Computed values

compound & case & functional & Hirshfeld charge of the reacting C atom (at the transition state) [e] & Hirshfeld charge of the reacting N atom (at the transition state) [e] & Hirshfeld charge of the reacting O atom (at the transition state) [e] & highest occupied level of the slab (after the step, with any gaseous product gone, relative to vacuum) [eV] & lowest unoccupied level of the slab (after the step, with any gaseous product gone, relative to vacuum) [eV] \\
\hline
bixbyite-phase In$_{2}$O$_{3}$(111) with a hydroxyl coverage of 3.4 bridging OH per nm² & reaction O-InMe2* + N2O → O-InMe(OMe)* + N2 (oxidant's insertion; following O-H* + InMe3 → O-InMe2* + CH4; the grafted In is bonded to one O and one OH of the surface), lateral cell size 1.78 nm² & r²SCAN+rVV10 & -0.16 & 0.10 & -0.17 & -5.94 & -4.23 \\